Formula	Symmetry	System	Functional	Remark	Change in the rigid work of separation per Mo atom (from the pure crystal's) [eV]	Peak traction (in rigid separation) [GPa]	Relative change in the peak traction (from the pure crystal's) [%]
Al	Fm-3m	(111) cleavage through a layer of substitutional Mo on Al sites, 3.63 Mo atoms/nm² (1 per 4 primitive surface cells), charge-neutral supercell, cleaved between atomic layers 2.30 Å apart	r²SCAN	not checked against measurements	0.65	16.4	20.6